Ca2Al2Sn2O9 [Pbcn], Ca vacancy
functional: DD-RSH-CAM
transition level ε(-1/-2) measured from the VBM: 3.05 eV
transition level ε(-1/-2) measured down from the CBM: 3.61 eV

Tl2TiF6 [P-3m1], (10-10) surface, ending in Tl over F
functional: DFT-r2SCAN
surface relaxation Δz of the outer Tl atoms (relative to the slab center, outward positive): -0.23 Å

silver copper oxide AgCuO2 [C2/m], Cl dopant on an O site
functional: r2SCAN with HSE06 band edges
zero-phonon energy for hole capture at a centre of charge 0: 0.55 eV
relaxation energy E_rel (hole capture, initial charge 0): 0.09 eV
vertical emission energy for radiative hole capture by the 0 state: 0.46 eV
emission linewidth at 300 K for hole capture by the 0 charge state: 0.16 eV

sperrylite (platinum diarsenide), (110) face, terminated by As over Pt2As2, from the bulk band edges
functional: DFT-r2SCAN
VBM depth below vacuum: 5.08 eV